Computed values

1. Ti₂Cu₃Al intermetallic (P6₃/mmc), (112̄1) surface plane: DFT-r2SCAN surface energy 2.09 J/m²
2. CsMn₄SbS₃ (Cmcm), (010) surface plane, a different cut: DFT-r2SCAN (remark: may be polar) surface energy 0.37 J/m²
3. Nb₂W₆Mn intermetallic (P3̄m1), (101̄2) surface plane: DFT-r2SCAN surface energy 3.26 J/m²
4. MnN (manganese nitride) (F4̄3m), (331) surface plane: DFT-r2SCAN surface energy 1.32 J/m²
5. CsSrI3 (Pnma), (010) surface: DFT-r2SCAN surface energy 0.16 J/m²
6. CaHgPoTe (Pmmm), (100) surface plane: r2SCAN+rVV10 surface energy 0.38 J/m²
7. Ti₂MnNiGeSi (Pmn2₁), (120) surface plane: r2SCAN+rVV10 surface energy 2.05 J/m²
8. Sc₄FePd₃Sb₄ (scandium iron palladium antimonide) (P4̄3m), (210) surface plane: r2SCAN+rVV10 surface energy 1.55 J/m²
9. BaAl₂S₄ (barium aluminum sulfide) (I422), (100) surface plane: DFT-r2SCAN surface energy 0.27 J/m²
10. MoRu3 (P-6m2), (0001) surface: DFT-r2SCAN surface energy 2.44 J/m²
11. Na4LiH5 (Immm), (011) surface: DFT-r2SCAN surface energy 0.32 J/m²
12. Co2Rh (Pnma), (102) surface: DFT-PBEsol surface energy 2.54 J/m²
13. Ni₃AlSi₂ (nickel aluminum silicide) (P6/mmm), (112̄0) surface plane, spin polarization neglected: DFT-r2SCAN surface energy 2.02 J/m²
14. ordered MgTe₀.₂₅Se₀.₇₅ (R3m), (112̄0) surface plane: r2SCAN+rVV10 surface energy 0.55 J/m²
15. Cs₂SbBr₆ (Fm3̄m), (110) surface plane: DFT-r2SCAN surface energy 0.11 J/m²
16. MoAgAsS (P6₃mc), (101̄0) surface plane: r2SCAN+rVV10 surface energy 1.42 J/m²
17. Ti2WCo9 (P-3m1), (20-21) surface: DFT-r2SCAN surface energy 2.48 J/m²
18. Li₅MgNi₂ScIrO₁₀ (C2), (021) surface plane: DFT-r2SCAN surface energy 1.20 J/m²
19. Zr3Re3Si2B (P-62m), (11-21) surface: DFT-r2SCAN surface energy 2.58 J/m²
20. BeInAlSiN₄ (Pc), (210) surface plane: DFT-r2SCAN surface energy 2.08 J/m²
21. La₂Th₃ intermetallic (I4/mmm), (105) surface plane: r2SCAN+rVV10 surface energy 1.10 J/m²
22. BeSiN2 (P3m1), (01-12) surface: DFT-r2SCAN surface energy 1.73 J/m²
23. CaY₂O₄ (calcium yttrium oxide) (I4̄2d), (110) surface plane: DFT-r2SCAN surface energy 1.52 J/m²
24. Li₂Ca₂NdYF₁₂ (P1), (100) surface plane: DFT-r2SCAN surface energy 0.71 J/m²
25. Pd₂HgPb intermetallic (Fm3̄m), (110) surface plane: DFT-r2SCAN surface energy 0.66 J/m²
26. Zr₂Re₃Zn intermetallic (R3̄m), (011̄5) surface plane: DFT-r2SCAN surface energy 2.63 J/m²
27. LuCuO₃ (lutetium copper oxide) (Pnma), (021) surface plane: r2SCAN+U surface energy 1.36 J/m²
28. PbPdSe (P213), (210) surface: DFT-r2SCAN surface energy 0.56 J/m²
29. Li₂NbN₂F (P3̄m1), (011̄3) surface plane: DFT-r2SCAN surface energy 0.79 J/m²
30. MnFe₂ intermetallic (Cmcm), (110) surface plane: DFT-r2SCAN surface energy 1.87 J/m²
31. beta-quartz-type AlPO₄, (101̄2) surface plane: DFT-r2SCAN surface energy 1.22 J/m²
32. L10 CrPt (P4/mmm), (001) surface: DFT-r2SCAN surface energy 2.45 J/m²